DFT results

MgO, complex formed by substitutional F on the O site and substitutional N on the O site, charge +1, spin 1/2, about C2 symmetry, nucleus: Mg with 4 O at 2.02 to 2.10 Å, 1 N at 2.10 Å and 1 F at 2.25 Å, 2.1 Å from the atom with the most spin, mean of 2 alike / PBEsol on HSE06 geometries (remark: the isotropic part lacks core polarization) / ²⁵Mg Fermi contact term a$_{iso}$: 3.11 MHz / b(²⁵Mg) = (A∥ − a)/2: -0.31 MHz
beta-Ga$_{2}$O$_{3}$ in #12, complex formed by substitutional F on the O site and substitutional Mg on the Ga site, charge +1, spin 1/2, on the O site with 3 Ga at a mean 1.91 Å and the Ga site with 6 O at a mean 2.00 Å, about C1 symmetry, nucleus: Mg with 5 O at 1.96 to 2.13 Å and 1 F at 2.11 Å, part of the defect, 2.13 Å from the atom with the most spin / r2SCAN on HSE06 geometries (remark: the isotropic part lacks core polarization) / ²⁵Mg Fermi contact term a$_{iso}$: 2.18 MHz / b(²⁵Mg) = (A∥ − a)/2: -0.20 MHz
GaN, complex formed by substitutional Mg on the Ga site and a F interstitial, charge -1, spin 1/2, about Cs symmetry, nucleus: Mg with 1 F at 1.85 Å and 3 N at 2.00 to 2.04 Å, part of the defect, 2.88 Å from the atom with the most spin / r2SCAN on HSE06 geometries (remark: the isotropic part lacks core polarization) / ²⁵Mg Fermi contact term a$_{iso}$: 1.20 MHz / b(²⁵Mg) = (A∥ − a)/2: -0.18 MHz
sapphire (Al$_{2}$O$_{3}$), complex formed by substitutional Mg on the Al site and substitutional Mg on the Al site, charge +1, spin 3/2, about C1 symmetry, nucleus: Mg with 6 O at 1.94 to 2.18 Å, part of the defect, 1.99 Å from the atom with the most spin / DD-PBE0 on HSE06 geometries (remark: the ground state is unsure; the isotropic part lacks core polarization) / ²⁵Mg Fermi contact term a$_{iso}$: 2.06 MHz / b(²⁵Mg) = (A∥ − a)/2: -0.34 MHz